orthorhombic ZnGaSnSb3 in C2221 was studied in r2SCAN+rVV10, where its bulk modulus equals 52 GPa.
monoclinic Ag2SnSe3 in Cc was studied in r2SCAN+rVV10, where its volume equals 25.8 Å³ per atom.
Within DFT-r2SCAN, tetragonal TiNi2 in I4/mmm is found to have a density of 7.52 g/cm³, a cohesive energy of 5.04 eV/atom and a states at Fermi level of 0.778 per eV per atom.
Ni6Zn2B in Fm-3m was studied in r2SCAN+rVV10 (remark: the magnetic order is undecided), where its net moment equals 0.06 μB per atom.
Within DFT-HSE06, rhombohedral Ge3SiTe4 in R3m is found to have a calculated least direct gap of 0.43 eV and a calculated band gap with spin-orbit coupling of 0.38 eV.
Cu2ZnSnSe2S2 in Fmm2 was studied in r2SCAN+rVV10, where its energy of formation equals -0.51 eV per atom.
Within r2SCANh, orthorhombic Ca5Sb2Te2 in Cmce is found to have a net moment of 0.00 μB per atom.
Within r2SCAN+rVV10, spinel mercury indium sulfide is found to have a density of 5.74 g/cm³, an energy above competing phases of -32 meV/atom and a cohesive energy of 3.26 eV/atom. In experiments on HgIn2S4 (Fd-3m), the density is 5.79 g/cm³ (spinel, directly measured density).